{"compound": "face-centered cubic Al", "system": "point defect S_Al", "method": "PBEsol", "remark": "this method missed its lab check", "relaxation volume [Å³]": 4.4, "slope of the formation energy with tensile biaxial strain in the (111) plane (minimum over orientations) [meV/%]": -45, "slope of the formation energy with tensile biaxial strain in the (111) plane (maximum over orientations) [meV/%]": -18, "slope of the formation energy with tensile strain under uniaxial stress along [100] [meV/%]": -7}
{"compound": "4H-SiC", "space_group": "P63mc", "system": "Ga on Si's site next to interstitial O, in its lowest form at each charge", "method": "HSE06", "remark": "not checked against measurements", "relaxation volume (charge 0) [Å³]": 14.4, "slope of the formation energy with tensile biaxial strain in the (001) plane (charge 0) [meV/%]": -312, "slope of the formation energy with tensile strain under uniaxial stress along [100] (charge 0, minimum over orientations) [meV/%]": -149, "slope of the formation energy with tensile strain under uniaxial stress along [100] (charge 0, maximum over orientations) [meV/%]": -73}
{"compound": "zinc-blende GaSb", "space_group": "F-43m, cubic", "system": "point defect F_i, in the lowest form on its migration path", "method": "r²SCAN", "remark": "not checked against measurements", "relaxation volume (charge -1, Fermi level at the valence band top) [Å³]": 3.8, "relaxation volume (charge -1, Fermi level at the conduction band bottom) [Å³]": -18.8}
{"compound": "wurtzite ZnO", "space_group": "P63mc, hexagonal", "system": "point defect Pb_Zn, in its lowest form at each charge", "method": "r²SCAN", "remark": "not checked against measurements", "relaxation volume (charge +2, Fermi level at the valence band top) [Å³]": 16.0, "relaxation volume (charge +2, Fermi level at the conduction band bottom) [Å³]": 19.3, "slope of the formation energy with tensile biaxial strain in the (001) plane (charge +2, Fermi level at the valence band top) [meV/%]": -201, "slope of the formation energy with tensile strain under uniaxial stress along [100] (charge +2, Fermi level at the valence band top) [meV/%]": -53}
{"compound": "cubic ZnS", "system": "point defect B_i, in the lowest form on its migration path", "method": "DD-r2SCAN", "remark": "a rival form or path lies close; not checked against measurements", "relaxation volume (charge +3, Fermi level at the valence band top) [Å³]": 39.4, "relaxation volume (charge +3, Fermi level at the conduction band bottom) [Å³]": 69.0}
{"compound": "monoclinic HfO2", "space_group": "P21/c", "system": "In on Hf's site next to Ti on Hf's site, in its lowest form at each charge", "method": "r²SCAN", "remark": "not checked against measurements", "relaxation volume (charge -1, Fermi level at the valence band top) [Å³]": -0.2, "relaxation volume (charge -1, Fermi level at the conduction band bottom) [Å³]": -1.1, "slope of the formation energy with tensile biaxial strain in the (001) plane (charge -1, Fermi level at the valence band top) [meV/%]": 35, "slope of the formation energy with tensile strain under uniaxial stress along [100] (charge -1, Fermi level at the valence band top) [meV/%]": -33}
{"compound": "zinc-blende ZnTe", "system": "Al_Zn-Al_Zn complex, in its lowest form at each charge", "method": "HSE06", "remark": "the pair may not be bound; not checked against measurements", "relaxation volume (charge +2, Fermi level at the valence band top) [Å³]": 13.9, "relaxation volume (charge +2, Fermi level at the conduction band bottom) [Å³]": 49.0, "slope of the formation energy with tensile biaxial strain in the (001) plane (charge +2, Fermi level at the valence band top, minimum over orientations) [meV/%]": -39, "slope of the formation energy with tensile biaxial strain in the (001) plane (charge +2, Fermi level at the valence band top, maximum over orientations) [meV/%]": -36, "slope of the formation energy with tensile strain under uniaxial stress along [110] (charge +2, Fermi level at the valence band top, minimum over orientations) [meV/%]": -19, "slope of the formation energy with tensile strain under uniaxial stress along [110] (charge +2, Fermi level at the valence band top, maximum over orientations) [meV/%]": -17}
{"compound": "zircon-type ZrSiO4", "system": "La_Zr-F_O complex, in its lowest form at each charge", "method": "HSEsol", "remark": "not checked against measurements", "relaxation volume (charge 0) [Å³]": 16.4, "slope of the formation energy with tensile biaxial strain in the (001) plane (charge 0) [meV/%]": -300, "slope of the formation energy with tensile strain under uniaxial stress along [100] (charge 0, minimum over orientations) [meV/%]": -154, "slope of the formation energy with tensile strain under uniaxial stress along [100] (charge 0, maximum over orientations) [meV/%]": -130}
{"compound": "TiSi2", "space_group": "Cmcm, orthorhombic", "system": "Vac_Si-N_i complex, vacancy on the 4c Si site whose nearest neighbor is Si at 2.51 Å, in a hole beside the vacant site", "method": "r²SCAN", "relaxation volume (216-site supercell) [Å³]": 2.9, "distance from the defect atom to the nearest Si atom [Å]": 1.76, "distance from the N defect atom to the center of the vacant site [Å]": 2.26, "Bader charge of the N defect atom [e]": -2.22}
{"compound": "hexagonal La2O3", "space_group": "P-3m1, trigonal", "system": "O_i-Zr_La complex, in its lowest form at each charge", "method": "r²SCAN", "remark": "not checked against measurements", "relaxation volume (charge +1, Fermi level at the valence band top) [Å³]": 3.7, "relaxation volume (charge +1, Fermi level at the conduction band bottom) [Å³]": 4.0, "slope of the formation energy with tensile biaxial strain in the (001) plane (charge +1, Fermi level at the valence band top) [meV/%]": 75, "slope of the formation energy with tensile strain under uniaxial stress along [100] (charge +1, Fermi level at the valence band top, minimum over orientations) [meV/%]": -30, "slope of the formation energy with tensile strain under uniaxial stress along [100] (charge +1, Fermi level at the valence band top, maximum over orientations) [meV/%]": 69}
{"compound": "cubic GaP", "system": "point defect Sn_P, in its lowest form at each charge", "method": "r²SCAN", "remark": "not checked against measurements", "relaxation volume (charge 0) [Å³]": 15.6, "slope of the formation energy with tensile biaxial strain in the (001) plane (charge 0) [meV/%]": -98, "slope of the formation energy with tensile strain under uniaxial stress along [110] (charge 0, minimum over orientations) [meV/%]": -70, "slope of the formation energy with tensile strain under uniaxial stress along [110] (charge 0, maximum over orientations) [meV/%]": -26}
{"compound": "α-Ti", "system": "point defect He_i, in the lowest form on its migration path", "method": "r²SCAN", "remark": "a rival form or path lies close; the same calculation in PBEsol missed its lab check", "relaxation volume [Å³]": 6.9}
{"compound": "α-Al2O3", "space_group": "R-3c", "system": "Mg on Al's site next to N on O's site, in its lowest form at each charge", "method": "HSE06", "remark": "not checked against measurements", "relaxation volume (charge 0) [Å³]": 7.3}
{"compound": "zircon-type HfSiO4", "system": "H_i-Ti_Hf complex, in its lowest form at each charge", "method": "r²SCAN", "remark": "not checked against measurements", "relaxation volume (charge 0) [Å³]": 0.4}
{"compound": "TaSi2", "space_group": "P6222", "system": "C migration by the interstitial mechanism, at the highest saddle for diffusion in three dimensions, C next to 2 Si and 2 Ta", "method": "r²SCAN", "remark": "rough, from a coarse k-mesh", "relaxation volume [Å³]": 12.3}
{"compound": "rhombohedral LaAlO3", "system": "Sr_La-F_O complex, in its lowest form at each charge", "method": "DD-r2SCAN", "remark": "rough, as the host's stress is far from linear; depends on the cell's size; not checked against measurements", "relaxation volume (charge +1, Fermi level at the valence band top) [Å³]": 1.3, "relaxation volume (charge +1, Fermi level at the conduction band bottom) [Å³]": -0.1}